First-principles data

In3Al2PSb4 (space group R3m) by PBE0 => calculated band gap 0.96 eV
orthorhombic Na₂PdClBr₃ (space group Amm2) by LDA => calculated band gap 0.51 eV
trigonal CoPtW₂P₄ (space group P3̄m1), at the lattice parameters of CoNiW₂P₄ by PBEsol => calculated band gap 0.00 eV
trigonal CaMgVI₆ (space group P312), ε_biax = +1% in the (0001) plane by HSE06+D3 => calculated band gap 3.96 eV
tetragonal AlBSb₂ (space group P4̄m2) by LDA => calculated band gap 0.00 eV
rhombohedral Ca₂LaTaO₆ (space group R3̄), ε_biax = -1.6% in the (0001) plane by PBE0 => calculated band gap 6.32 eV
Cs2SeCl4Br2 (space group I4/mmm) by LDA => calculated band gap 2.15 eV
monoclinic GdSiO (space group C2/m), ε = +2% along [112̄0], all other strain components zero by r2SCANh (remark: doubtful: the k-points may have missed a band edge, or a crossing of bands) => calculated band gap 1.22 eV